crystal & symmetry & case & functional & remark & result \\
\hline
In$_2$BiSbS$_2$ & Cm & -2% uniaxial strain along [010] & HSE06+D3(BJ) & without LO-TO splitting & highest-frequency Γ mode without LO–TO splitting 285 1/cm \\
Al$_3$GaC$_2$O$_2$ & Fmm2 & -0.8% uniaxial strain along [010] & LDA & - & V/N 11 Å3/atom \\